First-principles data

| Compound | Case | Method | Remark | Activation free energy at 25 °C (largest rise from the reactants or any earlier minimum) [kJ/mol] | log10 of the Eyring rate constant per bond (s⁻¹) at 25 °C and 1 M etchant |
|---|---|---|---|---|---|
| the aqueous cleavage of the Ta-O bond of TaO(OH)2-OTaO(OH)2 (a cluster model of Ta2O5) by H3PO4 | 4 further explicit waters, etchant at 1 mol/L, a path on which the metal first binds the new group | ωB97M-V/SMD//B3LYP-D4 | this method missed its lab check; the metal has fewer neighbors than in many solids, so may react far more easily than its film; the metal may hold too few waters; ωB97M-V's barriers on metals are below measured ones; forms with a further bridge, which can be much lower, were left out | 63.1 | 1.7 |